Calculated properties

1. substitutional aluminum impurity at the Si0.5Ge0.5/amorphous Ti0.33(Si,Ge)0.67 junction (sample 4, atomic plane 3, germanium site 4, adjacent to 1 titanium, 1 germanium and 3 silicon atoms): a tunnelling model on r²SCAN (VASP, relaxed) log10 of the specific contact resistance in Ω cm² -9.29
2. O/Os(1 ML)/Ir/Pd(111) (ε = +8%): the mean of r²SCAN and BEEF-vdW O chemisorption energy at 1/4 ML -3.67 eV, differential adsorption energy of oxygen on going from 1/4 to 1/2 monolayer -2.76 eV, incremental adsorption energy of O from 1/2 to 1 ML coverage -1.28 eV, Φ(1/4 ML) − Φ(clean) 0.15 eV, out-of-plane O vibration frequency at 1/4 monolayer 362 cm^-1, layer inversion energy for the two outermost layers under adsorbed oxygen 0.18 eV per atom
3. lithium jump along O–Si(IV)–N, with nitrogen replacing oxygen, in model E of the amorphous SiO2 network (site 20, Si–O–Si angles of 120° and 127°): PET-MAD (a learned potential, repeats: 2x2x1) energy difference for the hop (final minus initial) -0.497 eV, Em 1.40 eV
4. grain boundary on the (10-13) plane in Ru: LDA (SIESTA, unrelaxed, basis: double-ζ polarised, mesh ang: 28, transmission mesh ang: 130) specific resistance 0.3081 fΩ m²
5. C hopping along C(for Si²⁺)-O-Si²⁺ at a Si(001)/SiO2 interface, model A (across 7: Si-O-Si 138°) at -6.0% strain: PET-MAD (a learned potential) E_form vs. the atom in crystalline Si 1.86 eV, energy difference for the hop (final minus initial) 1.27 eV
6. O2 on O-precovered 1 ML Os/W(110) (3/4 ML O, -3% strain): r²SCAN (VASP) Ea for O2 dissociation 0.00 eV, dissociative ΔE_ads of O2 -4.01 eV, work function prior to adsorption of O2 6.04 eV
7. H3Si-SiH3 bond activation by insertion of SnCl2: OrbMol (a learned potential, on PBE0 structures) insertion barrier relative to separated reactants 162.33 kJ mol⁻¹, ΔE_rxn -27.09 kJ mol⁻¹, singlet-triplet energy gap ΔEST of the attacker 193.55 kJ mol⁻¹
8. B hopping along Si¹⁺-Si¹⁺-O at a Si(110)/SiO2 interface, model A (entry 29: Si-Si 2.38 Å, Si-O-Si 143°): HSE06 (CP2K, on relaxed structures) energy difference for the hop (final minus initial) -0.0458 eV, Em 1.18 eV